Simulation summary

ordered Ge$_{0.5}$Si$_{0.5}$CrSe$_3$, In-for-Si substitution in a sheet, site fraction 1/4 | LDA (remark: doubtful) | electron affinity: 5.3 eV